DFT results

We ran r2SCAN on an O atom (bonded to 2 In, 1 Ga and 1 Zn; 3.56 Å from the defect) at an O vacancy (charge +2; the missing O was bonded to 3 In and 1 Ga; nearest metals In at 1.7 Å, Ga at 2.5 Å, In at 2.5 Å, In at 2.6 Å and Zn at 3.0 Å) in a-InGaZnO4 (low density, 5.53 g/cc) (remark: not checked against measurements; a learned potential made the glass; includes a lasting rearrangement of the glass; without the cell's charged background, about 0.2 eV higher per unit of positive charge; with the core hole its sign may differ) and found that its initial-state ΔBE(O 1s) vs. the O mean in the defect-free film is 0.10 eV and its O 1s BE shift (initial state only, same atom, defective minus pristine) is -0.22 eV.